Calculated properties

crystal & symmetry & theory & bulk modulus B [GPa] \\
\hline
monoclinic LiN₃O₄·2H₂O & C2/c & r2SCAN+rVV10 & 24 \\
ZrRh5Si & P4/mmm & r2SCAN & 225 \\
BaSc2Te4 & Pnma & r2SCAN+rVV10 & 48 \\
rhombohedral RhLa₃O₆ & R3̄ & r2SCAN & 126 \\
trigonal Zr₈C₃Bi₂N₃ & P3̄m1 & r2SCAN & 170 \\
tetragonal RhMnZrHf & P4mm & r2SCAN & 178 \\
hexagonal La₂BaSi₆ & P6/mmm & r2SCAN & 70 \\
CsCl-type ZnGd & - & r2SCAN & 62 \\
hexagonal Ni₂HfYP₂ & P6₃/mmc & r2SCAN & 160 \\
CaZrTi2O7 & P-1 & r2SCAN & 174 \\
hexagonal Ru₁₉Pr₅P₁₂ & P6̄2m & r2SCAN & 213 \\
monoclinic CsTe₄ & P2₁/c & r2SCAN+rVV10 & 18 \\
cubic Au₇Mg & Fm3̄m & r2SCAN & 140 \\
cubic Al₄NbY & F4̄3m & r2SCAN & 113 \\
CoTeS & P3m1 & r2SCAN+rVV10 & 57 \\
monoclinic GaIr₅Ti₆ & C2/m & r2SCAN & 216 \\